First-principles data

## amorphous HfO2 surface with an OH density of 6.7 nm⁻², reaction O-[C3H9Si]* + HfCp2Me2 → O-Hf(C5H5)2Me* + [C3H9Si]Me (HfCp2Me2 = bis(cyclopentadienyl)dimethylhafnium) at a full inhibitor layer of (dimethylamino)trimethylsilane (bound by SiMe3(NMe2) + H* → SiC3H9* + C2H7N; 2.5 per nm²), less one molecule per cell,, 1.19 nm² supercell, gas pressure 10 Pa
transition-state theory on rev-vdW-DF2//r2SCAN+rVV10 results
remark: not checked against measurements; a higher saddle may lie on the way; an unconfirmed saddle; one patch of a glass that a learned potential made; with estimated vibrations
log10 of the rate constant of the reaction from the adsorbed state in s⁻¹ (250 °C): -20.5

## the aqueous equilibrium [Ga(H2O)6]³⁺ + Cl⁻ ⇌ [GaCl(H2O)5]²⁺ + H2O
ωB97M-V/C-PCM//B3LYP-D4 with no outer waters results
remark: the same calculation in ωB97M-V/SMD missed its lab check
log10 of the binding constant at 25 °C: 14.2

## stack of α-In2Se3-type Ga2Se3 (fourfold side down), α-In2Se3-type Ga2Se3 (fourfold side up) and α-In2Se3-type Ga2Se3 (fourfold side down) (bottom to top) in AbBcA BaCcB CaAbC stacking, stacking sequence read from the bottom up, capital letters denote anions
HSE06 on r2SCAN+rVV10 geometries results
remark: not checked against measurements
valence band maximum relative to the vacuum above (at 0.32 of the way from Γ to M): -6.590 eV
share of the valence band maximum on layer 1 from the bottom: 67 %
share of the valence band maximum on layer 2 from the bottom: 33 %
share of the valence band maximum on layer 3 from the bottom: 0.00 %
conduction band minimum relative to the vacuum above (at Γ): -4.995 eV
share of the conduction band minimum on layer 1 from the bottom: 15 %

## bare Pnma-NiSi(010) (shortest cell edge along b), Si atom (bonded to 3 H and Cl, and to Si of the surface) of intact adsorbed SiH3Cl, at a coverage of 0.89/nm²
r2SCAN+rVV10 results
remark: the thin slab distorts; the surface is metastable, as it has a lower form; partly dissociated, with a bond stretched by over 18%; at best metastable, as a reacted form is lower
shortest bond length Si-H: 1.48 Å
longest bond length Si-H: 1.65 Å
bond length Si-Cl: 2.48 Å
bond length Si-Si (to the surface): 2.34 Å
height above the adsorbate-free surface's top heavy atom: 1.8 Å

## rutile TiO2 with 1 Ti replaced by V and 1 O by N in a supercell of 8 formula units, energetically preferred among the configurations studied, no residual stress, space group No. 8 (Cm), a ≤ b (ideal rutile host axes), monodomain at 0 K with strain held fixed
LDA results
remark: the same calculation in r2SCAN+rVV10 missed its lab check; the cell is polar, so this may be a frozen ferroelectric's response; undoped rutile TiO2 comes out much too soft
lowest principal static permittivity: 103
middle principal static permittivity: 110
highest principal static permittivity: 192

## I⁻ formation from gaseous RuI(CO)2 by electron-induced ion-pair dissociation, leaving Ru(CO)2⁺
PBE0-D3(BJ)//ωB97X-D3(BJ) results
remark: not checked against measurements
thermochemical threshold energy at 0 K: 7.40 eV

## Si0.5Ge0.5(100)-(2×1), with one H on each dimer atom, etch step (*Si)Si(OH)3 + H2O(g) → *SiH + Si(OH)4(g) (H2O breaking the last Si-Si back bond; once the site has reacted with 2 H2O), at the Si that starts bonded to O at 1.63, O at 1.64, O at 1.65 and Si at 2.36 Å, whose 2.36 Å bond breaks, 1.22 nm² cell
r2SCAN+rVV10 results
remark: may include the relief of strain in an etched pit; one random arrangement of the alloy
change in the cell's outward dipole (after the step, with any gaseous product gone, from the surface before the step): 0.06 e Å

## gas-phase reaction AlH2Br → AlHBr + H
a collision-limit estimate on r2SCAN-D4//PBE0-D3(BJ) with Lindemann falloff results
remark: not checked against measurements
log10 of an upper bound on the rate constant in s⁻¹ (300 °C, in 100 Pa of N2): -17.9

## gas-phase reaction Nb(N(CH3)2)5 → NbH(N(CH3)2)4 + CH3NCH2
r2SCAN-D4//PBE0-D3(BJ) results
remark: not checked against measurements
reaction enthalpy at 298 K: 163.3 kJ/mol

## cubic Si (Fd-3m), In_Si at the 30° Shockley partial, Burgers vector 1/6⟨112⟩, line along ⟨110⟩, glide plane (111), core structure: glide set, with its core atoms paired along the line, one defect per 15.4 Å of line
HSE06 on r2SCAN geometries results
remark: the same calculation in r2SCAN missed its lab check
binding energy to the dislocation (positive if they attract, charge -1): 0.52 eV
binding energy to the dislocation (positive if they attract, charge 0): 0.74 eV

## hexagonal Ru (P63/mmc), unsupported (10-10) film with a thickness of 0.94 nm, made, 8 atomic planes, both surfaces ending in Ru 0.78 Å above the adjacent plane as cut
PBEsol + non-self-consistent spin-orbit coupling on rescaled r2SCAN geometries results
remark: functionals differ widely on its moments
density of states at the Fermi level: 1.24 states/(eV atom)

## clean Co(0001), ordered monolayer of the amine C18H39N (R-NH2 → RNH2*, R = octadecyl), 3.81 × 10¹⁴ molecules/cm², 1 per cell
optB88-vdW on rev-vdW-DF2 geometries results
remark: not checked against measurements; uncertain by about 0.2 μB
change in the ferromagnetic slab's spin moment on coating: -0.3 μB per molecule

## a-InGaZnO (In:Ga:Zn = 5:1:3), In atom (bonded to 6 O at 2.17 to 2.34 Å), undefected host, quenched structure no. 4
r2SCAN with semicore states results
remark: such values missed their lab check, which had only other elements; a learned potential made the glass
quadrupole coupling C_Q of ¹¹⁵In: -114 MHz

## amorphous In-Ga-Zn oxide (In:Ga:Zn = 2:1:2), O atom (bonded to 2 In and 1 Zn at 1.86 to 2.09 Å), defect-free, quenched sample 1
r2SCAN with semicore states results
remark: such values missed their lab check; a learned potential made the glass
quadrupole coupling C_Q of ¹⁷O: 4.25 MHz

## IrO(MeCp) adsorbed on Ir(111)
RPBE//rev-vdW-DF2 results
remark: the same calculation in rev-vdW-DF2 missed its lab check
formation energy (against Ir(s), CH4(g), H2O(g) and H2(g)): 8.32 eV

## gas-phase ion-pair formation e⁻ + Ru(allyl)I(CO)3 → Ru(allyl)I(CO)2⁻ + CO⁺ + e⁻
PBE0-D3(BJ)//ωB97X-D3(BJ) results
remark: not checked against measurements
thermochemical threshold energy at 0 K: 13.42 eV

## transition state in the aqueous cleavage of the As-O bond of As(OH)2-OAs(OH)2 (a cluster model of the native oxide of a III-V compound of As) by HF2⁻, 3 further explicit waters, etchant at 1 mol/L, direct path with no adduct; at this point: As-F forms, As-O breaks and H transfer
B3LYP-D4/C-PCM results
As-O distance (bond to the leaving group): 2.120 Å
magnitude of the imaginary frequency: 238 cm-1
As-F distance (forming bond): 2.105 Å
angle between the forming bond and the bond to the leaving group: 178 degrees

## monoclinic (P21/c) ZrO2 where Y and Ti occupy 6.25% and 3.12% of the cation sites and compensating vacancies occupy 1.56% of the O sites, zero pressure, one Zr29Y2TiO63 SQS
PBEsol results
remark: not checked against measurements
mean optical permittivity: 5.24

## rutile GeO2, Na replacing Ge
r²SCAN results
distance from the Na atom to its nearest neighbour, O (charge -2): 2.03 Å
displacement of the Na atom from the lattice site (charge -2): 0.02 Å
distance from the Na atom to its nearest neighbour, O (charge -3): 2.03 Å
displacement of the Na atom from the lattice site (charge -3): 0.00 Å

## SrTiO3/BaTiO3 superlattice (perovskite structure, (001) orientation), 2 and 2 cation planes in turn, stress-free, space group Cm
r2SCAN+rVV10 results
remark: not checked against measurements
largest displacement of O from its ideal site: 0.11 Å

## monoclinic ZnGaInO4 (P2/m), Sn–Li complex (Sn_{In}–Li_{Zn}), cation-ordered structure, lowest-energy configuration for each charge state
HSE06 results
remark: the pair may not be bound; the supercell may bias an open shell's anisotropy; a charge isn't stable at this strain; not checked against measurements
transition level above the valence band top at -2% biaxial strain in the (001) plane (+2/+1): 0.300 eV

## gas-phase dissociative electron attachment e⁻ + MeN=CH2 → H2CN⁻ + CH3, parent molecule: N-methylmethanimine
ωB97M-V//ωB97X-D3(BJ) results
remark: not checked against measurements
thermochemical threshold energy at 0 K: 2.58 eV

## first transition state in the aqueous cleavage of the Ge-Cl bond of Ge(OH)3-Cl by OH⁻, 3 further explicit waters, etchant at 1 mol/L, associative path; at this point: Ge-O forms
ωB97M-V/SMD//B3LYP-D4 results
Ge-Cl Wiberg bond order (bond to the leaving group): 0.69
intrinsic atomic orbital charge on the central Ge: 1.55 e
intrinsic atomic orbital charge on the leaving Cl: -0.47 e
Ge-O Wiberg bond order (forming bond): 0.14

## monoclinic ZrO2 (P21/c), vacancy–Cl complex (Vac_{O}–Cl_{O}), charge -2, spin 1/2, on the O site with 4 Zr at a mean 2.21 Å and the O site with 3 Zr at a mean 2.09 Å, about C1 symmetry, nucleus: O with 4 Zr at 2.14 to 2.30 Å, 2.3 Å from the atom with the most spin
PBEsol on HSE06 geometries results
isotropic ¹⁷O hyperfine coupling a: -0.88 MHz
axial ¹⁷O hyperfine coupling b (A∥ = a + 2b): -2.27 MHz
net spin on the atom (in its Voronoi cell): 0.028 electrons